First-principles data

r2SCAN+U predicts that GdMnO₃Rb [Cmcm, orthorhombic] has a theoretical E_gap of 2.0 eV.
r2SCAN+rVV10 predicts that Bi₃Pd [Im3̄, cubic] has a theoretical E_gap of 0.0 eV.
DFT-HSE06 gives FGdO₃S [P2₁/m, monoclinic] a theoretical E_gap of 6.3 eV.
DFT-r2SCAN predicts that AuC₂SbY₄ [P6̄m2, hexagonal] has a theoretical E_gap of 0.0 eV.
DFT-HSE06 predicts that MgSc₂Te₄ [Fd3̄m, cubic] has a theoretical E_gap of 1.1 eV.
DFT-r2SCAN gives CoSe₅Y₆ [C2/m, monoclinic] a theoretical E_gap of 0.0 eV.
r2SCAN+rVV10 gives SbAsTe3 [Pnma] a theoretical E_gap of 0.6 eV.
DFT-HSE06 gives NiPd₄Sn₃Sr₂ [P4̄m2, tetragonal] a theoretical E_gap of 0.0 eV.
DFT-r2SCAN predicts that CrIrNi [Imm2, orthorhombic] has a theoretical E_gap of 0.0 eV.
DFT-HSE06 gives FeIr2 [Cm] a theoretical E_gap of 0.0 eV.
DFT-HSE06 predicts that Sb₈Se₉ [R3̄m, rhombohedral] has a theoretical E_gap of 0.0 eV.
GW (G0W0 from r2SCAN) gives skutterudite Sn3Ir2Se3 [R-3] a theoretical E_gap of 1.1 eV.